Calculated properties

Within Boltzmann equation in r2SCAN, Mg6 O8 Si1 in Fm-3m (temperature: 300) is found to have a mean lattice thermal conductivity at 300 K by the Boltzmann equation in r2SCAN of 16.97 W/(m K), a lattice thermal conductivity in r2SCAN at 300 K in the worst direction of 17.0 W/(m K), a ratio of the best direction's lattice thermal conductivity to the worst's at 300 K by the Boltzmann equation in r2SCAN of 1.00, a mean width of the phonons, as a share of their frequency, at 300 K by the Boltzmann equation in r2SCAN of 1.04 % and a share of the lattice thermal conductivity that is tunnelling between modes at 300 K by the Boltzmann equation in r2SCAN of 4.37 %. As1 B2 Bi1 in P-4m2 (temperature: 300) was studied in r2SCAN+rVV10, where its lattice thermal conductivity along c at 300 K by the Boltzmann equation in r2SCAN equals 85.89 W/(m K). Within r2SCAN, Ga3 Ti1 in Pm-3m is found to have a density of 6.92 g/cm³, an energy above competing phases of 72 meV/atom, a cohesive energy of 3.63 eV/atom and a states at Fermi level of 0.56 per eV per atom. Within r2SCAN, Fe3 Gd1 O6 in P21/c is found to have a density of 6.31 g/cm³ and a cohesive energy of 5.68 eV/atom. Ba2 Bi1 Cd1 O6 in Fm-3m was studied in r2SCAN, where its root-mean-square Fermi velocity equals 3.70 10⁵ m/s, its plasma frequency along a equals 2.71 eV, its plasma frequency along b equals 2.71 eV and its plasma frequency along c equals 2.71 eV. Within r2SCAN, Ca2 Cr1 O12 Re2(010) surface in Pba2 (NM calculation) is found to have a surface energy of 0.32 J/m2. Ni3 Si2(110) surface in Cmcm (NM calculation) was studied in r2SCAN, where its surface energy equals 1.69 J/m2. Within r2SCAN, Mo2 Ni1 P3 in P63/mmc (spin-orbit: if heavy) is found to have a phonon-limited resistivity at 300 K along the best direction in r2SCAN, with any correction for spin-orbit coupling of 16.01 μΩ cm, a ratio of the highest to the lowest resistivity by direction in r2SCAN, with any correction for spin-orbit coupling of 4.55, a phonon-limited resistivity at 77 K by Ziman's formula of 2.35 μΩ cm, a rise of the phonon-limited resistivity with temperature at 300 K in r2SCAN, with any correction for spin-orbit coupling of 0.393 % per K, a Drude lifetime of the electrons at 300 K in r2SCAN, with any correction for spin-orbit coupling of 17.7 fs and a plasma energy in r2SCAN, with any correction for spin-orbit coupling of 3.58 eV.